Computed values

Compound; System; Method; Result
gas-phase insertion MoCp2Cl2 + SiH2 → Mo(SiH2Cl)Cp2Cl; -; ωB97X-D3(BJ); "Mo-Cl distance (reacting bond in the first reactant) 2.44 Å; Mo-Cl Mayer bond order (reacting bond in the first reactant) 0.91; Hirshfeld charge on the Mo in the first reactant 0.50 e"
pre-reactive complex for the protonolysis reaction MoO(OH)Cl₃ + H₂O → MoO(OH)₂Cl₂ + HCl in the gas phase; spin singlet; ωB97X-D3(BJ); "Mo-Cl distance (bond that the reaction breaks) 2.32 Å; Mo-Cl Mayer bond order (bond that the reaction breaks) 1.01; H-O distance (bond that the reaction breaks) 0.97 Å; H-O Mayer bond order (bond that the reaction breaks) 0.96; Mo-O distance (bond that the reaction forms) 2.49 Å; Mo-O Mayer bond order (bond that the reaction forms) 0.27"
gas-phase ligand-exchange reaction MoO₂F₂ + TiCl₄ → MoO₂ClF + TiCl₃F; -; ωB97X-D3(BJ); "Mo-Cl distance (new bond in the first product) 2.24 Å; Mo-Cl Mayer bond order (new bond in the first product) 0.99; Hirshfeld charge on the Mo in the first product 0.99 e; Ti-F distance (new bond in the second product) 1.73 Å; Ti-F Mayer bond order (new bond in the second product) 1.03; Hirshfeld charge on the Ti in the second product 0.52 e"